DFT results

When SiC (polytype 3C, space group F-43m, dopant As, Si-site dopant occupancy 6.25%, concentration 3.0×10²¹ cm⁻³) (periodic dopants in the neutral charge state, lattice vectors of the r2SCAN-relaxed undoped host, spin-orbit effects omitted) is calculated with TASK on r2SCAN geometries (remark: not checked against measurements), the doped-to-undoped band velocity ratio at the Fermi surface, corrected for supercell band folding is 0.97, the band-unfolding weight on the Fermi surface is 99 %, the contribution of arsenic orbitals to the band on the Fermi surface (FS) is 8.5 % and the site-projected band weight at the Fermi surface (replaced atom, before doping) is 4.7 %.